With r2SCAN, we obtain for Ba5Pt2In in I4/mcm, tetragonal a formation energy per atom of -0.67 eV per atom.
With HSE06, we obtain for Sr12Al14O33 in P1, triclinic a calculated smallest direct gap of 4.03 eV and a calculated SOC-corrected band gap of 4.03 eV.